Calculated properties

Compound; Case; Functional; Remark; Zinc-67 quadrupolar coupling C_Q [MHz]; Electric-field-gradient (EFG) asymmetry η
a-Ga-Zn-O (cation ratio Ga:Zn = 5:1); "Zn atom (bonded to 4 O; to 5 O without the defect; 3.71 Å from the defect) at an O vacancy holding one H (charge +1; as H on metal; the missing O was bonded to 3 Ga; nearest metals Ga at 1.6 Å, Ga at 2.0 Å, Ga at 3.0 Å, Ga at 3.1 Å and Zn at 3.3 Å)"; r²SCAN; "such values missed their lab check; a learned potential made the glass; includes a lasting rearrangement of the glass"; -14.3; 0.34